Compound; Theory; Remark; Result
64.8SiO2-13.6Al2O3-21.6ZrO2 glass (mol%); r²SCAN+rVV10; a learned potential made the glass; "ρ 2.992 g cm⁻³; Young's modulus (Y) 89.2 GPa; mean coordination of the cations 4.41; mean bond length 1.778 angstrom; per-atom formation energy -3.11 eV atom⁻¹"
amorphous Si70Y30 oxynitride with 31% N; r²SCAN; a learned potential made the glass; dielectric constant κ (static) 9.83
34.2Nb2O5-36.2TiO2-29.5ZrO2 glass (mol%); r²SCAN; a learned potential made the glass; dielectric constant κ (static) 26.5
amorphous Hf72Lu28 oxynitride with 15% N; r²SCAN+rVV10; a learned potential made the glass; "ρ 9.579 g cm⁻³; Young's modulus (Y) 145 GPa; mean coordination of the cations 6.12; mean bond length 2.153 angstrom; per-atom formation energy -3.42 eV atom⁻¹"
amorphous Ge8S83Se9; r²SCAN+rVV10; a learned potential made the glass; "ρ 2.401 g cm⁻³; Young's modulus (Y) 10.7 GPa; ⟨CN⟩ 2.16; mean bond length 2.139 angstrom; per-atom formation energy 0.00220 eV atom⁻¹"
Ge28Se53S19 glass; r²SCAN with HSE06's shift; a learned potential made the glass; refractive index n at λ = 1550 nm 2.325
65.6ZnO-25.1SnO2-9.3In2O3 glass (mol%); r²SCAN+rVV10; a learned potential made the glass; "ρ 6.170 g cm⁻³; Young's modulus (Y) 104 GPa; mean coordination of the cations 4.83; mean bond length 2.040 angstrom; per-atom formation energy -1.66 eV atom⁻¹"
Si52C10N29H9 glass (ρ = 2.494 g/cm³); r²SCAN; a learned potential made the glass; dielectric constant κ (static) 10.8
amorphous Ge18Sb9Te59.9Se13.1; r²SCAN+D3; a learned potential made the glass; calculated Eg excluding tail states 1.05 eV
amorphous Si68Al32 oxide; r²SCAN; a learned potential made the glass; ΔE_form -2.948 eV atom⁻¹
65ZrO2·35HfO2 glass; r²SCAN with HSE06's shift; a learned potential made the glass; "calculated Tauc-plot optical bandgap 5.10 eV; refractive index n at λ = 633 nm 2.165"
amorphous Zr64Hf16Y15Ti5 oxide; r²SCAN; a learned potential made the glass; dielectric constant κ (static) 22.2
81.8TiO2-10.5Ta2O5-7.7BaO glass (mol%); r²SCAN; a learned potential made the glass; dielectric constant κ (static) 30.9
Si45C18N21H16 glass (ρ = 2.093 g/cm³); r²SCAN; a learned potential made the glass; dielectric constant κ (static) 7.78
Zr0.63Hf0.25Lu0.12O1.534N0.271 glass; r²SCAN+rVV10; a learned potential made the glass; "ρ 7.016 g cm⁻³; Young's modulus (Y) 144 GPa; mean coordination of the cations 6.32; mean bond length 2.151 angstrom; per-atom formation energy -3.37 eV atom⁻¹"
Si0.79B0.21O1.09N0.537 glass; r²SCAN+rVV10; a learned potential made the glass; "ρ 2.404 g cm⁻³; Young's modulus (Y) 109 GPa; mean coordination of the cations 3.74; mean bond length 1.626 angstrom; per-atom formation energy -2.17 eV atom⁻¹"
amorphous Zn75In25 oxide; r²SCAN; a learned potential made the glass; dielectric constant κ (static) 13.1
73.7ZrO2-5.3Ga2O3-21.1TeO2 glass (mol%); r²SCAN with HSE06's shift; a learned potential made the glass; "calculated Tauc-plot optical bandgap 4.24 eV; refractive index n at λ = 633 nm 2.156"
amorphous Ta90Al10 oxide; r²SCAN+rVV10; a learned potential made the glass; "ρ 7.099 g cm⁻³; Young's modulus (Y) 94.0 GPa; mean coordination of the cations 5.52; mean bond length 1.944 angstrom; per-atom formation energy -3.03 eV atom⁻¹"
47.1Ta2O5-45.6TiO2-7.4HfO2 glass (mol%); r²SCAN; a learned potential made the glass; dielectric constant κ (static) 20.7
amorphous Si58N33H9 at 2.416 g/cm³; r²SCAN+rVV10; a learned potential made the glass; "Young's modulus (Y) 143 GPa; ⟨CN⟩ 3.60; mean bond length 1.997 angstrom; per-atom formation energy -0.470 eV atom⁻¹; scalar pressure -2.7 GPa"
71.5HfO2-21.2La2O3-7.3SiO2 glass (mol%); r²SCAN+rVV10; a learned potential made the glass; "ρ 7.863 g cm⁻³; Young's modulus (Y) 113 GPa; mean coordination of the cations 6.40; mean bond length 2.241 angstrom; per-atom formation energy -3.72 eV atom⁻¹"
Ge8Se92 glass; r²SCAN+rVV10; a learned potential made the glass; "ρ 4.194 g cm⁻³; Young's modulus (Y) 11.9 GPa; ⟨CN⟩ 2.16; mean bond length 2.365 angstrom; per-atom formation energy 0.0184 eV atom⁻¹"
Sb20Sn15Te65 glass; r²SCAN+rVV10; a learned potential made the glass; "ρ 5.965 g cm⁻³; Young's modulus (Y) 22.8 GPa; ⟨CN⟩ 2.86; mean bond length 2.944 angstrom; per-atom formation energy -0.0418 eV atom⁻¹"